First-principles data

[WC] Ba2ScO4 (barium scandium oxide) in I4/mmm, (100)-oriented surface, 8.3 Å film (remark: doubtful: it includes the strain energy of another functional's geometry): surface energy per unit area = 0.86 J/m^2
[MACE-MPA-0 (machine-learned potential)] CrRh3 intermetallic in P-6m2, (11-20)-oriented surface, 6.6 Å film: surface energy per unit area = 2.45 J/m^2
[mBEEF] B5N4P in I-4, (100)-oriented surface, 12.1 Å film (remark: doubtful: it includes the strain energy of another functional's geometry): surface energy per unit area = 3.62 J/m^2
[r2SCAN] ScAgGa intermetallic in P63/mmc, (11-20)-oriented surface, 4.4 Å film: surface energy per unit area = 1.28 J/m^2
[PBEsol] RuSbAs in P21/c, (010)-oriented surface, 16.1 Å film: surface energy per unit area = 1.43 J/m^2
[LDA] molybdenum (Mo) in Pm-3n, (001)-oriented surface, 3.1 Å film (remark: doubtful: it includes the strain energy of another functional's geometry): surface energy per unit area = 3.28 J/m^2; vs lab value: Mo (bcc, Im-3m): mean surface energy = 2.2 J/m²
[HISS] ScRh6Ga5 intermetallic in Cmmm, (010)-oriented surface, 6.4 Å film (remark: doubtful: it includes the strain energy of another functional's geometry): surface energy per unit area = 1.78 J/m^2
[r2SCAN+SOC] MgYPd4Sn2 intermetallic in R-3m, (10-10)-oriented surface, 6.7 Å film (remark: doubtful: it includes the strain energy of another functional's geometry): surface energy per unit area = 1.25 J/m^2
[r2SCAN+D3(BJ)-ATM] HfVO4 in P2/c, (010) surface, 15.3 Å film (remark: doubtful: it includes the strain energy of another functional's geometry): surface energy per unit area = 1.17 J/m^2
[revTPSS] Ga4AlAs3Sb2 in R3m, (11-20) surface, 8.3 Å film (remark: doubtful: it includes the strain energy of another functional's geometry): surface energy per unit area = 0.49 J/m^2
[PET-MAD-S 1.6 (machine-learned potential)] Au2ZnAl2 intermetallic in Pmmn, (010)-oriented surface, 10.8 Å film: surface energy per unit area = 0.98 J/m^2
[MACE-MPA-0 (machine-learned potential)] Zn3Al intermetallic in P4/mmm, (110)-oriented surface, 9.8 Å film: surface energy per unit area = 0.73 J/m^2
[LDA] ordered Cd0.8Hg0.2S in Imm2, (100)-oriented surface, 8.3 Å film (remark: doubtful: it includes the strain energy of another functional's geometry): surface energy per unit area = 0.47 J/m^2
[EAM (force field)] NiAg2Al4 intermetallic in I4mm, (100)-oriented surface, 5.7 Å film (remark: doubtful: the cells may differ in a second way, such as a distortion that only some of them made, so their differences needn't come from the stated change): surface energy per unit area = 1.18 J/m^2
[mBEEF] BaAg2Al2 intermetallic in I4/mmm, (100)-oriented surface, 8.9 Å film (remark: doubtful: it includes the strain energy of another functional's geometry): surface energy per unit area = 0.76 J/m^2
[r2SCAN] Cu2ZnI4 (copper zinc iodide) in I-42m, (101)-oriented surface, 15.9 Å film: surface energy per unit area = 0.12 J/m^2
[r2SCAN] NiBiTe (nickel bismuth telluride) in P3m1, (11-20)-oriented surface, 8.0 Å film: surface energy per unit area = 0.63 J/m^2
[HISS] Pd5Sn intermetallic in Cmmm, (100)-oriented surface, 8.0 Å film (remark: doubtful: it includes the strain energy of another functional's geometry): surface energy per unit area = 1.36 J/m^2
[PET-OMat-S (machine-learned potential)] AgAl intermetallic in Fd-3m, (001)-oriented surface, 4.0 Å film: surface energy per unit area = 0.91 J/m^2
[PBEsol] Li2Ba2ZrS5 in C2/m, (010) surface, 8.0 Å film: surface energy per unit area = 0.58 J/m^2
[PBEsol] In2HfCl2Br4 in C2/m, (001)-oriented surface, 11.9 Å film: surface energy per unit area = 0.05 J/m^2
[optB86b-vdW] GaAl2P2Sb in Cm, (010)-oriented surface, 8.0 Å film (remark: doubtful: it includes the strain energy of another functional's geometry): surface energy per unit area = 0.84 J/m^2
[r2SCAN+SOC] Y2RhSn in P21/m, (100) surface, 11.6 Å film (remark: doubtful: it includes the strain energy of another functional's geometry): surface energy per unit area = 1.08 J/m^2
[HSE06] ZnGaSnSb3 (zinc gallium tin antimonide) in Imm2, (010)-oriented surface, 8.9 Å film (remark: doubtful: it includes the strain energy of another functional's geometry): surface energy per unit area = 0.56 J/m^2
[r2SCAN] Mg6AuBi2 intermetallic in P-62m, (10-10)-oriented surface, 13.2 Å film: surface energy per unit area = 0.44 J/m^2
[PBEsol] RuCo2GeSi2 in P4mm, (110)-oriented surface, 4.1 Å film: surface energy per unit area = 1.43 J/m^2
[r2SCAN+rVV10] nickel disulfide (NiS2) in Pnnm, (100)-oriented surface, 18.1 Å film: surface energy per unit area = 0.86 J/m^2
[PBEsol] zirconium tetrafluoride (ZrF4) in P21/c, (001)-oriented surface, 3.8 Å film: surface energy per unit area = 0.48 J/m^2
[HSE06] Mg4Co in C2/c, (001) surface, 11.7 Å film (remark: doubtful: it includes the strain energy of another functional's geometry): surface energy per unit area = 0.88 J/m^2
[PET-OMAD-S (machine-learned potential)] Ag4SnSb (silver tin antimonide) in P4/mmm, (110)-oriented surface, 10.5 Å film: surface energy per unit area = 0.46 J/m^2
[r2SCAN+D3(BJ)] vanadium(III) oxyfluoride (VOF) in P41212, (100)-oriented surface, 9.2 Å film: surface energy per unit area = 1.33 J/m^2
[MS1] Sr6N2OF3 in C2/m, (010) surface, 11.1 Å film (remark: doubtful: it includes the strain energy of another functional's geometry): surface energy per unit area = 0.60 J/m^2